Within PBEsol on HSE06 geometries, the silicon–magnesium complex (SiHf–MgHf) in o-hafnium dioxide (space group Pca21, orthorhombic) (charge -3, spin 1/2, about C1 symmetry) (remark: the electron may be partly the host's own) is found to have a net unpaired spin on all hafnium atoms combined of 0.07 electrons, a net unpaired spin on all magnesium atoms combined of 0.00 electrons, a net unpaired spin on all oxygen atoms combined of 0.37 electrons and a net unpaired spin on all silicon atoms combined of 0.56 electrons.